Calculated properties

crystal	functional	remark	E_segr vs the same defect in bulk MoSi2 (<0 = bound) [eV]
diffusion of the pair of substitutional As and a vacancy on Si sites along the (211) twin boundary in C11b MoSi2	RPBE	not checked against measurements	-0.77